beta-Ga2O3, vanadium substituting for Ga, Ga sublattice position coordinated by 6 O atoms, mean separation 2.00 Å, total spin magnetization 0 μB (charge state +2), 1 μB (charge state +1), metastable state of the +2 defect by hybrid DFT (HSE06) (remark: such barriers missed their lab check, and real ones can be far lower) -> classical capture barrier from the configuration-coordinate curves (electron capture at charge +2) 0.78 eV, Marcus capture barrier (electron capture at charge +2) 0.88 eV
hydroxylated (0001) surface of α-Al2O3 with a bridging OH density of 15.3 nm⁻², O atom (in C4H10AlO3; bonded to 2 O) of the adsorbed product of the step O-AlEt2* + O3 → O-AlEt(CH2CH2-OOOH)* (earlier: AlEt3 monomer binds at O-H and loses Et as C2H6), surface coverage 0.73 nm⁻² by r2SCAN ΔSCF on r2SCAN+rVV10 geometries (remark: its lab check passed, but had no case like this; the product may have lower forms; less sure, as electrons probably drifted into a level that the hole pulls down) -> core-level O 1s binding energy (from the vacuum level of the adsorbate-free surface, calibrated to one measured line) 539.10 eV, core-level O 1s binding-energy shift (relative to the substrate's own line) 4.86 eV, final-state (screening) part of the O 1s shift (relative to the substrate's own line) -0.08 eV
interstitial H in amorphous In-Hf oxide (In:Hf = 5:1), 155-atom sample no. 6 by HSE06 + transition-state theory with r2SCAN prefactors (remark: a learned potential made the glass; the activation energy is too high, to judge by measurements on In-Ga-Zn oxides) -> activation energy of the defect's diffusivity (charge +1, 100 to 400 °C) 1.65 eV, log10 of the diffusivity's Arrhenius prefactor in cm²/s (charge +1, 100 to 400 °C) 0.2
strontium- and silicon-codoped wurtzite GaN, with 25% and 25% of cation sites occupied, respectively, zero stress, one Ga24Sr12Si12N48 SQS supercell, coherent switching path through the planar layered-hexagonal structure by r2SCAN+rVV10 -> volume per cation site (at the transition state) 25.87 Å³, c/a ratio (at the transition state) 1.365, computed band gap (at the transition state) 0.80 eV